Simulation summary

Calculations on a neutral vanadium-on-Nb antisite in CNbV (C2/m, No. 12) (supercell size: 36 atoms) with GGA-PBEsol yield a N(E) within ~0.4 eV of E_F of 0.626 states/eV per atom.
With SOGGA, we obtain for a neutral Sc-on-Pt antisite (site 2 of 2) in Pt2ScZn (I-4m2, No. 119) (supercell size: 36 atoms) a N(E) within ~0.4 eV of E_F of 0.359 states/eV per atom.
With r²SCAN, we obtain for a neutral Pd vacancy in CaPdRhGe2 (I-4m2) (25-atom cell) a N(E) within ~0.4 eV of E_F of 0.461 states/eV per atom.
Calculations on Ga3O6Ti (R3, No. 146) with rVV10 yield a N(E) within ~0.4 eV of E_F of 0.348 states/eV per atom, a spin polarisation of the electronic states near the Fermi level of 89.22 % and a maximum site-projected spin moment of 0.818 μ_B.
Calculations on a neutral H interstitial in IrNb2Si2 (C2/m, No. 12) (supercell size: 30 atoms) with SG4 yield a N(E) within ~0.4 eV of E_F of 0.468 states/eV per atom.
With r²SCAN, we obtain for W at the Ti position in C5Mo2Si2Ti (R3m, No. 160) (1/4 substitution) a N(E) within ~0.4 eV of E_F of 0.343 states/eV per atom.
With GGA-PBEsol, we obtain for Si at the Ga position in Al2CGa (P63/mmc, No. 194) (doped with 5.56% silicon) a N(E) within ~0.4 eV of E_F of 0.254 states/eV per atom.
With r²SCAN, we obtain for Pt at the Rh position in Ca2Rh (Fm-3m, No. 225) (1/16 substitution) a N(E) within ~0.4 eV of E_F of 0.606 states/eV per atom.